DFT results

r²SCAN+rVV10 predicts that RuTa4 (space group I4/m) has a DOS near EF (about ±0.2 eV) of 0.585 states/eV per atom. DFT (r2SCAN) predicts that beta′-Cu4Ti (biaxially strained by +1.5% in the (001) plane) has a DOS near EF (about ±0.2 eV) of 0.471 states/eV per atom, an elastic strain energy of 1.418 meV atom⁻¹ and an average in-plane stress (σxx + σyy)/2 (tensile > 0) of 1.203 GPa.